Calculated properties

1. YCu₄Al₂ [I4/mmm], under biaxial strain of -3.6% in the (001) plane: r2SCAN strain component in the direction normal to (001) 1.728 %
2. magnesium metasilicate post-perovskite [Cmcm], +1.2% uniaxial deformation along [100]: AK13 calculated bandgap 6.38 eV [measured: unstrained MgSiO3 (enstatite, Pbca): band gap = 8.8 eV (300 K, normal-incidence specular reflectance)]
3. CoPt4 [I4/mmm], +1.6% biaxial strain in the (001) plane: vdW-DF-cx calculated bandgap 0.00 eV
4. ZrSnSe₄ [Imm2]: optPBE-vdW formation energy from the elements -0.85 eV atom⁻¹
5. Ag₂AlGaTe₄ [Pc]: HSE06 crystal density 5.539 g/cc, average nearest-neighbour interatomic distance 2.675 angstrom, unit-cell parameter a 7.552 angstrom, b-axis length 9.027 angstrom, lattice constant c 7.554 angstrom, β angle of the conventional unit cell 106.7 °
6. Au₂Pb₃ [P6₃/mmc], under biaxial strain of +0.5% in the (0001) plane: HSE06 calculated bandgap 0.00 eV
7. HfWMn4 [F-43m], +1.5% uniaxial strain along [111]: PBEsol+DMFT largest lasting magnetic moment of any d shell in the paramagnetic regime 0.707 μ_B, highest instantaneous on-site magnetic moment of the d electrons 2.136 μ_B, quasiparticle mass enhancement 1.642
8. CsKLaBiTe₄ [P2/m]: mBEEF (remark: doubtful) average electron effective mass 0.27 m₀
9. CoNiV₄Se₈ [P-1], external pressure of 10 GPa: optB88-vdW D(E) averaged from about 0.4 eV below to about 0.4 eV above E_F 0.696 states/eV per atom
10. ordered W₀.₅Mo₀.₅O₃ [P4/mmm], external pressure of 7.5 GPa: PBEsol atomic volume 13.3 Å³ per atom
11. EuZnSbF [P4/nmm], under +1.5% shear between [001] and [100]: v2-sregTM D(E) averaged from about 0.2 eV below to about 0.2 eV above E_F 2.132 states/eV per atom, spin polarization ratio near the Fermi energy 98.82 %, largest single-site spin moment (m_max) 6.554 μ_B
12. Cu₂ZrTe₃ [Imm2]: PBEsol formation energy from the elements -0.22 eV atom⁻¹
13. ZnGeF6 [P-31c]: LDA average electron effective mass 0.50 m₀
14. Li₄Sr₄Bi₃Sb [I4mm]: HSE06 average electron effective mass 0.51 m₀
15. Sr₂LaMn₂O₇ [I4mm], alternating spin-up and spin-down (100) planes: r2SCAN crystal density 5.948 g/cc, average nearest-neighbour interatomic distance 2.085 angstrom
16. SrMg₅ [P6/mmm]: PBEsol atomic volume 27.3 Å³ per atom
17. C2H18ZnN2O12S2 [P-1], at 1 GPa: rVV10 (remark: doubtful) hole effective mass (harmonic mean over directions) 4.702 m₀
18. Pb3O4 [P42/mbc], -3.6% uniaxial strain along [110], other dimensions held: HSE06 calculated smallest direct gap 2.106 eV
19. TiMnIrPd [P4₂/mmc]: r2SCAN elastic stiffness c13 169.2 GPa, elastic stiffness c33 278.4 GPa, elastic stiffness c44 106.8 GPa, largest single-site spin moment (m_max) 3.935 μ_B, VRH Poisson's ratio 0.311, longitudinal wave velocity of the polycrystalline aggregate 5.191 km s⁻¹
20. AgCdPS4 [I-4]: GW (G0W0 from HSE06) calculated bandgap 3.52 eV
21. C₅FeO₅ [C2/c]: HISS calculated smallest direct gap 5.472 eV
22. MoMn₂B₄ [Immm]: r2SCAN D(E) averaged from about 0.2 eV below to about 0.2 eV above E_F 0.322 states/eV per atom, spin polarization ratio near the Fermi energy -20.32 %, largest single-site spin moment (m_max) 2.368 μ_B
23. 15R-zinc monosulfide [R3m], +0.75% uniaxial deformation along [0001]: PBEsol average electron effective mass 0.17 m₀ [measured: unstrained ZnS (phase not stated): electron mass = 0.28 m_e (300 K)]
24. LiH₂I [P2₁/m]: rev-vdW-DF2 crystal density 2.789 g/cc, unit-cell parameter a 4.124 angstrom, b-axis length 4.138 angstrom, β angle of the conventional unit cell 90.22 °